Calculated properties

At the r2SCAN+SOC + Boltzmann transport with a constant mean free path level, LaAuBi2 (space group P4/nmm) (r2SCAN structure) (remark: not checked against measurements; without dispersion, so weakly bound layers or chains may lie too far apart) shows a Δρ<sub>⊥</sub>/ρ<sub>0</sub> (orbital, averaged over three axes, Bλ = 100 T·nm) of 3.1 %, a Δρ<sub>⊥</sub>/ρ<sub>0</sub> (orbital, averaged over three axes, Bλ = 1000 T·nm) of 76 %, an ordinary (orbital) longitudinal magnetoresistance averaged over three axes at a field–mean-free-path product of 100 T nm of 1.3 % and an ordinary (orbital) longitudinal magnetoresistance averaged over three axes at a field–mean-free-path product of 1000 T nm of 24 %.

According to r2SCAN+SOC + Boltzmann transport with a constant mean free path, WC-type zirconium monotelluride (r2SCAN structure) (remark: not checked against measurements; its Fermi surface is small, so slight doping could change this greatly) has a Δρ<sub>⊥</sub>/ρ<sub>0</sub> (orbital, averaged over three axes, Bλ = 100 T·nm) of 3.0 %, a Δρ<sub>⊥</sub>/ρ<sub>0</sub> (orbital, averaged over three axes, Bλ = 1000 T·nm) of 130 %, an ordinary (orbital) longitudinal magnetoresistance averaged over three axes at a field–mean-free-path product of 100 T nm of 0.73 % and an ordinary (orbital) longitudinal magnetoresistance averaged over three axes at a field–mean-free-path product of 1000 T nm of 7.5 %.

According to HSE06 + Boltzmann transport with a constant mean free path, B11 ZrAg (space group P4/nmm) (r2SCAN structure) (remark: not checked against measurements) has a Δρ<sub>⊥</sub>/ρ<sub>0</sub> (orbital, averaged over three axes, Bλ = 100 T·nm) of 0.46 %, a Δρ<sub>⊥</sub>/ρ<sub>0</sub> (orbital, averaged over three axes, Bλ = 1000 T·nm) of 21 %, an ordinary (orbital) longitudinal magnetoresistance averaged over three axes at a field–mean-free-path product of 100 T nm of 0.26 % and an ordinary (orbital) longitudinal magnetoresistance averaged over three axes at a field–mean-free-path product of 1000 T nm of 10 %.

According to LAK + Boltzmann transport with a constant mean free path, hexagonal HfRhSn (space group P-62c) (r2SCAN structure) (remark: not checked against measurements) has a Δρ<sub>⊥</sub>/ρ<sub>0</sub> (orbital, averaged over three axes, Bλ = 100 T·nm) of 1.1 %, a Δρ<sub>⊥</sub>/ρ<sub>0</sub> (orbital, averaged over three axes, Bλ = 1000 T·nm) of 46 %, an ordinary (orbital) longitudinal magnetoresistance averaged over three axes at a field–mean-free-path product of 100 T nm of 0.66 % and an ordinary (orbital) longitudinal magnetoresistance averaged over three axes at a field–mean-free-path product of 1000 T nm of 28 %.

According to LAK + Boltzmann transport with a constant mean free path, orthorhombic LuB<sub>2</sub>C (space group Pbam) (r2SCAN structure, axes c < a < b) (remark: not checked against measurements) has a Δρ<sub>⊥</sub>/ρ<sub>0</sub> (orbital, averaged over three axes, Bλ = 100 T·nm) of 1.2 %, a Δρ<sub>⊥</sub>/ρ<sub>0</sub> (orbital, averaged over three axes, Bλ = 1000 T·nm) of 28 %, an ordinary (orbital) longitudinal magnetoresistance averaged over three axes at a field–mean-free-path product of 100 T nm of 0.59 % and an ordinary (orbital) longitudinal magnetoresistance averaged over three axes at a field–mean-free-path product of 1000 T nm of 19 %.

At the r2SCAN+SOC + Boltzmann transport with a constant mean free path level, antiperovskite Ti<sub>3</sub>InC (space group Pm-3m) (r2SCAN structure) (remark: not checked against measurements) shows a Δρ<sub>⊥</sub>/ρ<sub>0</sub> (orbital, averaged over three axes, Bλ = 100 T·nm) of 0.23 %, a Δρ<sub>⊥</sub>/ρ<sub>0</sub> (orbital, averaged over three axes, Bλ = 1000 T·nm) of 16 %, an ordinary (orbital) longitudinal magnetoresistance averaged over three axes at a field–mean-free-path product of 100 T nm of 0.020 % and an ordinary (orbital) longitudinal magnetoresistance averaged over three axes at a field–mean-free-path product of 1000 T nm of 0.81 %.

According to PBEsol + Boltzmann transport with a constant mean free path, cubic MgAg<sub>2</sub>Cd (space group Fm-3m) (r2SCAN structure) (remark: not checked against measurements) has a Δρ<sub>⊥</sub>/ρ<sub>0</sub> (orbital, averaged over three axes, Bλ = 100 T·nm) of 0.81 %, a Δρ<sub>⊥</sub>/ρ<sub>0</sub> (orbital, averaged over three axes, Bλ = 1000 T·nm) of 23 %, an ordinary (orbital) longitudinal magnetoresistance averaged over three axes at a field–mean-free-path product of 100 T nm of 0.32 % and an ordinary (orbital) longitudinal magnetoresistance averaged over three axes at a field–mean-free-path product of 1000 T nm of 11 %.

At the PBEsol + Boltzmann transport with a constant mean free path level, hexagonal Ta<sub>3</sub>AlC<sub>2</sub> (space group P6<sub>3</sub>/mmc) (r2SCAN structure) (remark: not checked against measurements) shows a Δρ<sub>⊥</sub>/ρ<sub>0</sub> (orbital, averaged over three axes, Bλ = 100 T·nm) of 6.5 %, a Δρ<sub>⊥</sub>/ρ<sub>0</sub> (orbital, averaged over three axes, Bλ = 1000 T·nm) of 230 %, an ordinary (orbital) longitudinal magnetoresistance averaged over three axes at a field–mean-free-path product of 100 T nm of 1.9 % and an ordinary (orbital) longitudinal magnetoresistance averaged over three axes at a field–mean-free-path product of 1000 T nm of 17 %.

At the r2SCAN+SOC + Boltzmann transport with a constant mean free path level, tetragonal LaNiBN (space group P4/nmm) (r2SCAN structure) (remark: not checked against measurements) shows a Δρ<sub>⊥</sub>/ρ<sub>0</sub> (orbital, averaged over three axes, Bλ = 100 T·nm) of 1.5 %, a Δρ<sub>⊥</sub>/ρ<sub>0</sub> (orbital, averaged over three axes, Bλ = 1000 T·nm) of 35 %, an ordinary (orbital) longitudinal magnetoresistance averaged over three axes at a field–mean-free-path product of 100 T nm of 0.60 % and an ordinary (orbital) longitudinal magnetoresistance averaged over three axes at a field–mean-free-path product of 1000 T nm of 12 %.

At the PBEsol + Boltzmann transport with a constant mean free path level, L12 Al3Zr (space group Pm-3m) (r2SCAN structure) (remark: not checked against measurements) shows a Δρ<sub>⊥</sub>/ρ<sub>0</sub> (orbital, averaged over three axes, Bλ = 100 T·nm) of 1.0 %, a Δρ<sub>⊥</sub>/ρ<sub>0</sub> (orbital, averaged over three axes, Bλ = 1000 T·nm) of 32 %, an ordinary (orbital) longitudinal magnetoresistance averaged over three axes at a field–mean-free-path product of 100 T nm of 0.59 % and an ordinary (orbital) longitudinal magnetoresistance averaged over three axes at a field–mean-free-path product of 1000 T nm of 13 %.

At the r2SCAN + Boltzmann transport with a constant mean free path level, cubic Li<sub>2</sub>PtGa (space group F-43m) (r2SCAN structure) (remark: not checked against measurements) shows a Δρ<sub>⊥</sub>/ρ<sub>0</sub> (orbital, averaged over three axes, Bλ = 100 T·nm) of 0.35 %, a Δρ<sub>⊥</sub>/ρ<sub>0</sub> (orbital, averaged over three axes, Bλ = 1000 T·nm) of 16 %, an ordinary (orbital) longitudinal magnetoresistance averaged over three axes at a field–mean-free-path product of 100 T nm of 0.21 % and an ordinary (orbital) longitudinal magnetoresistance averaged over three axes at a field–mean-free-path product of 1000 T nm of 7.1 %.

At the LAK + Boltzmann transport with a constant mean free path level, rhombohedral In<sub>3</sub>Te<sub>4</sub> (space group R-3m) (r2SCAN structure) (remark: not checked against measurements; without dispersion, so weakly bound layers or chains may lie too far apart) shows a Δρ<sub>⊥</sub>/ρ<sub>0</sub> (orbital, averaged over three axes, Bλ = 100 T·nm) of 0.96 %, a Δρ<sub>⊥</sub>/ρ<sub>0</sub> (orbital, averaged over three axes, Bλ = 1000 T·nm) of 63 %, an ordinary (orbital) longitudinal magnetoresistance averaged over three axes at a field–mean-free-path product of 100 T nm of 0.13 % and an ordinary (orbital) longitudinal magnetoresistance averaged over three axes at a field–mean-free-path product of 1000 T nm of 5.2 %.